AlCl₃ in C2/m, holes by HSE06 + SOC => Seebeck coefficient at 300 K (doping 1e+18 per cm³) 610 μV/K, Seebeck coefficient at 300 K (doping 1e+19 per cm³) 414 μV/K, Seebeck coefficient at 300 K (doping 1e+20 per cm³) 238 μV/K, Seebeck coefficient at 300 K (doping 1e+21 per cm³) 131 μV/K
YMoN₃ in P2₁/m, electrons in the conduction band by HSE06 + SOC => Seebeck coefficient at 300 K (doping 1e+18 per cm³) -485 μV/K, Seebeck coefficient at 300 K (doping 1e+19 per cm³) -290 μV/K, Seebeck coefficient at 300 K (doping 1e+20 per cm³) -118 μV/K, Seebeck coefficient at 300 K (doping 1e+21 per cm³) -36 μV/K